DFT results

| formula | symmetry | functional | shear modulus G [GPa] | Young's modulus [GPa] |
|---|---|---|---|---|
| YZrRu2 | P4/mmm | r2SCAN+rVV10 | 72 | 188 |
| cubic Cs3AlF6 | - | r2SCAN+rVV10 | 15 | 39 |
| CoAl3 | C2/m, #12 | DFT-r2SCAN | 91 | 222 |
| Sc2MgHf | Pmm2 | r2SCAN+rVV10 | 27 | 72 |
| CuCdAlS3 | C222_1, #20 | r2SCAN+rVV10 | 27 | 72 |
| SrMg3SiN4 | I4_1/a, #88 | DFT-r2SCAN | 81 | 201 |
| Cu14ZnIn | P4/mmm, #123 | DFT-r2SCAN | 49 | 133 |
| NbCo47Ga16 | Fmm2 | DFT-r2SCAN | 88 | 228 |
| Mn4Fe3Al | R-3m | DFT-r2SCAN | 43 | 108 |
| AgInSiSe4 | I-4, #82 | r2SCAN+rVV10 | 19 | 49 |
| BiPdTe | P213 | r2SCAN+rVV10 | 32 | 86 |
| Sc2SeS2 | Fddd, #70 | r2SCAN+rVV10 | 41 | 100 |
| Ga2Ti5N3 | R-3m, #166 | DFT-PBEsol | 123 | 302 |
| Na2SnSe3 | P2_1/c, #14 | r2SCAN+rVV10 | 9 | 23 |
| CuSbTe | C2/m, #12 | r2SCAN+rVV10 | 20 | 52 |
| ScNbP | Pnma, #62 | DFT (LDA) | 97 | 243 |